Calculated properties

According to PET-OMat-S (machine-learned potential), Be2Mg3Se2Te3 [R3m] (+2% biaxial strain in the (0001) plane) has an E(ε) − E(0) of 5.155 meV/atom and a direction-averaged in-plane stress σip (positive for tension) of 1.495 GPa.
According to DFT-PBEsol, orthorhombic Y₄Sb₃Te [Pmm2] has a DOS near EF (about ±0.2 eV) of 0.357 states/eV per atom.